Computed values

LaCuRuGe2 (space group F222); SevenNet-0 (machine-learned potential); volume: 18.8 Å³ per atom
La2OSe2(100) (space group Cmc21), 4.2 Å thick film; r2SCAN+rVV10; surface energy: 0.76 J/m²
CrRu5Al4 (space group P4/mmm); r2SCAN+rVV10; magnetic moment: 0.11 μB per atom
Cs2KMoF6 (space group Fm-3m); HSE06 hybrid DFT; theoretical widest gap near the Fermi level: 4.138 eV; theoretical gap between filled and empty levels: 4.138 eV; largest spin moment on one atom: 1.993 μB
CsAgSnCl6(11-20) (space group P312), 6.8 Å thick film; DFT (PBEsol); ionization energy: 6.55 eV
Ta4CoSi (space group P4/mcc); SevenNet-l3i5 (machine-learned potential) (remark: without LO-TO splitting); highest zone-center phonon: 389 cm⁻¹
NbRu3Si2 (space group P4/mmm), tungsten at the niobium position, 1/4 substitution; DFT (PBEsol); substitution energy: 0.45 eV
Fr2Se3 (space group Cmc21), (110) surface, 13.0 Å film; HSE06 hybrid DFT; ionization energy: 4.21 eV
Mo3Ni (space group Pm-3n), tantalum at the molybdenum position, 1/24 substitution; PET-MAD-S 1.6 (machine-learned potential); substitution energy: -0.33 eV
W3CrCN3 (space group P3m1), neutral hydrogen in an interstitial position, cell size N_atoms = 32; DFT (PBEsol); density of states within about 0.4 eV of the Fermi level: 0.517 states/eV per atom
FeNi6(100) (space group I4/mmm), 3.7 Å thick film; r2SCAN meta-GGA; density of states within about 0.2 eV of the Fermi level: 0.930 states/eV per atom; spin polarisation near the Fermi level: -69.99 %; largest spin moment on one atom: 3.149 μB
Sn3Ge8Si3 (space group P1), lead at the silicon position (next to 4 Ge), 1/6 substitution; DFT-LDA; density of states within about 0.4 eV of the Fermi level: 0.069 states/eV per atom